Calculated properties

HSE06+BSE gives Li<sub>2</sub>PbGeS<sub>4</sub> (space group I-42m) (+2.4% uniaxial strain along [001]) an index of refraction at 589 nm (excitons included) of 3.149.
HSE06 gives Na<sub>2</sub>InYI<sub>6</sub> (space group R3) a mass density of 3.979 g cm⁻³, a mean NN distance of 3.113 Å, a lattice parameter a of 8.098 Å, a c-axis length of 22.29 Å and an average distance from the Y site to its 6 nearest neighbors of 3.041 Å.
r2SCAN+D3(BJ)-ATM gives Sr<sub>4</sub>YSc<sub>7</sub>O<sub>16</sub> (space group Pm) a calculated E<sub>gap</sub> of 4.03 eV.
DD-RSH-CAM gives Cs<sub>2</sub>MgH<sub>4</sub> (space group I4/mmm) (-1.6% uniaxial strain along [100]) a calculated smallest valence-to-conduction band gap at the same k-point of 5.449 eV.
PBEsol predicts that Ru<sub>4</sub>Zn<sub>2</sub>AlGe (space group P4/mmm) has a bulk modulus K of 224 GPa.
r2SCAN gives CaPt<sub>5</sub> (space group P6/mmm) a calculated E<sub>gap</sub> of 0.00 eV.
LDA gives BaAlSnH (space group P3m1) a formation energy of -0.68 eV/atom.
r2SCAN predicts that Si<sub>3</sub>Ge<sub>5</sub> (space group P-43m) has a calculated E<sub>gap</sub> of 0.64 eV.
r2SCAN gives SrGeNb2O8 (space group C2/m) a formation energy of -2.66 eV/atom.
SevenNet-0 (machine-learned potential) predicts that Mg2Cd4S3Se3 (space group P2/m) has a formation energy of -0.74 eV/atom.
r2SCAN gives Ba<sub>4</sub>SSe<sub>3</sub> (space group Pmmm) an average volume per atom of 35.8 Å^3/atom.
optB86b-vdW gives CaAuPtGe<sub>2</sub> (space group I-4m2) an average DOS within approximately ±0.2 eV of the Fermi level of 0.431 states/eV per atom.
PET-MAD-S 1.6+D3(BJ) (machine-learned potential) gives HfS<sub>2</sub> (space group Fd-3m) an average volume per atom of 22.6 Å^3/atom.
vdW-DF gives SrAuZn<sub>2</sub>Si (space group Fmm2) an average DOS within approximately ±0.4 eV of the Fermi level of 0.335 states/eV per atom and a mixing enthalpy with respect to I4mm SrAuZn<sub>3</sub> and I4mm SrAuSi<sub>3</sub> of -86.45 meV atom⁻¹.
SevenNet-l3i5+D3(BJ) (machine-learned potential) predicts that CaSn<sub>2</sub>N<sub>2</sub> (space group R-3m) (remark: doubtful: it relaxed to a cell whose proportions differ from the given one's by over 8%) has a lowest zone-center optical phonon frequency (negative if imaginary) of 61.68 cm⁻¹.
PBEsol predicts that TaNb2VC4 (space group P3m1) (on the lattice of TaNb2SiC4) (remark: without LO-TO splitting) has a top zone-centre optical mode of 678 cm⁻¹.
MS0 gives SrZn<sub>2</sub>GaSi (space group I4mm) (+2.4% uniaxial strain along [100]) an average DOS within approximately ±0.2 eV of the Fermi level of 0.247 states/eV per atom, an E<sub>strain</sub> of 2.467 meV atom⁻¹ and a σ (uniaxial, tension positive) of 2.204 GPa.
r2SCAN gives TiRu<sub>4</sub>Zn<sub>2</sub>Ge (space group P4/mmm) a mass density of 10.02 g cm⁻³, a mean NN distance of 2.589 Å, a lattice parameter a of 4.242 Å, a c-axis length of 6.039 Å and an average distance from the Ti site to its 14 nearest neighbors of 2.793 Å.
PBEsol predicts that MgCd<sub>4</sub>S<sub>5</sub> (space group I-4m2) has a m<sub>e</sub>* of 0.15 mₑ.
AM05 predicts that Ba<sub>2</sub>SrCaSe<sub>4</sub> (space group P2/m) (remark: doubtful) has a m<sub>e</sub>* of 0.41 mₑ.
HSE06 gives Y4GaAs5 (space group Imm2) a calculated smallest valence-to-conduction band gap at the same k-point of 2.055 eV.
PBEsol+DMFT gives RuCoPbO6 (space group P312) (at 2 GPa) a maximum long-time d-shell magnetic moment in the paramagnetic phase of 1.422 μB and a largest instantaneous d-shell magnetic moment of 2.106 μB.
PBEsol predicts that LiK<sub>2</sub>BiI<sub>6</sub> (space group R3) has an average volume per atom of 40.0 Å^3/atom.
PBEsol predicts that SrRhZn (space group P-6m2) has a lowest zone-center optical phonon frequency (negative if imaginary) of 108.3 cm⁻¹, a 300 K lattice-scattering resistivity in the basal plane of 6.332 μΩ-cm, a c-axis electron-phonon resistivity at room temperature of 26.87 μΩ-cm, a λ<sub>ep</sub> of 0.157 and a 300 K electron mean free path of 20.01 nm.